{"formula": "Al4CaO7", "sg": "Pmn21", "xc": "r²SCAN", "remark": "has imaginary modes", "softest phonon mode frequency (negative if unstable) [cm^-1]": -55, "phonon cut-off frequency ν_max [cm^-1]": 979, "frequency of the highest longitudinal optical (LO) mode at the Γ point [cm^-1]": 979}